Calculated properties

Crystal, Space group, System, Method, Result
wurtzite GaN, P63mc, "Ca on Ga's site next to Mg on Ga's site, charge 0, spin 1, about C1 symmetry, nucleus: Ga with 4 N at 1.93 to 1.94 Å, 1.93 Å from the atom with the most spin", r2SCAN on HSE06 geometries, e²qQ/h for ⁶⁹Ga 10.9 MHz; Voronoi spin population of the atom -0.008 electrons
beta-Ga2O3, C2/m, "substitutional N impurity at the O site paired with a substitutional Ge impurity at the Ga site, charge +1, spin 1/2, on the Ga site with 4 O at a mean 1.84 Å and the O site with 3 Ga at a mean 1.87 Å, about C1 symmetry, nucleus: Ga with 3 O at 1.83 to 1.86 Å and 1 N at 1.91 Å, 1.91 Å from the atom with the most spin", DFT-HSE06, e²qQ/h for ⁶⁹Ga 16.8 MHz; asymmetry of the EFG tensor 0.44; Voronoi spin population of the atom -0.003 electrons; Ns↑ − Ns↓ in the atom's PAW sphere -0.006 electrons; integrated p spin density inside the atomic PAW sphere -0.010 electrons; d-orbital spin population in the atom's PAW sphere 0.007 electrons